Task: estimate the HSE06@PBE result for HfGe2Si3N8 in No. 5.
Answer: theoretical minimum direct band gap 3.472 eV